Compound & System & Theory & Remark & Result \\
\hline
chlorine-passivated germanium (001) surface with 2×1 periodicity & reaction SiH2(g) + Cl* → SiH2Cl* (insertion in a surface bond) at a surface Ge atom, 2.56 nm² simulation cell & RPBE//r2SCAN+rVV10 & not checked against measurements; a structure isn't fully relaxed & ΔE_ads before reaction (negative if bound) -0.49 eV \\
a-SiO2 with Si-CH3 species at an areal density of 4.1 nm⁻² & etch step (*O)2Si(CH3)2 + H2O(g) → (*O)2Si(CH3)(OH) + CH4(g) (H2O replacing CH3), central Si with r(Si–O) = 1.64, 1.65 Å and r(Si–C) = 1.84, 1.85 Å before reaction, scissile bond 1.85 Å, A_cell = 1.45 nm² & RPBE//r2SCAN+rVV10 & not checked against measurements; one patch of a glass that a learned potential made; one site of one small amorphous model & energy of adsorption before reaction (negative = favourable) -0.01 eV \\